First-principles data

[DFT-r2SCAN] CaZnGe (P-62m, hexagonal), (10-10) face, 11.9 Å thick film: surface energy per unit area = 1.1 J/m²
[r2SCAN+rVV10] YPd2Si (P63/mmc, hexagonal), (10-10) face, 11.0 Å thick film: surface energy per unit area = 2.0 J/m²
[DFT-PBEsol] Y2FeGa6 (Fm-3m), (111) surface, 9.9 Å film: surface energy per unit area = 1.2 J/m²
[PET-OMat-S (machine-learned potential)] ScHfN2 (P4/mmm, tetragonal), (110) face, 4.5 Å thick film: surface energy per unit area = 1.3 J/m²
[DFT-r2SCAN] SrMg2Rh (Cmcm, orthorhombic), (001) face, 4.0 Å thick film: surface energy per unit area = 0.8 J/m²
[PET-OMAD-S (machine-learned potential)] AgCuSn (I4/mmm, tetragonal), (100) face, 4.1 Å thick film: surface energy per unit area = 0.9 J/m²
[vdW-DF-cx] Hf2TaNbGe2 (Immm), (001) surface, 22.0 Å film (remark: doubtful: it includes the strain energy of another functional's geometry): surface energy per unit area = 2.1 J/m²
[DFT-PBEsol] ordered Hf0.5Zr0.5Ga (I41md, tetragonal), (110) face, 8.1 Å thick film: surface energy per unit area = 1.9 J/m²